DFT results

HfO2 in Pca21, Mg on Hf's site next to Ta on Hf's site, charge -2, spin 1/2, about C1 symmetry, nucleus: Hf with 7 O at 2.05 to 2.25 Å, 3.56 Å from the atom with the most spin; PBEsol on HSE06 geometries (remark: hardly checked against measurements for such a metal; the electron may be partly the host's own; the isotropic part lacks core polarization); isotropic hyperfine coupling constant of ¹⁷⁷Hf 7.52 MHz; ¹⁷⁷Hf anisotropic hyperfine parameter b (A∥ = a + 2b) -0.26 MHz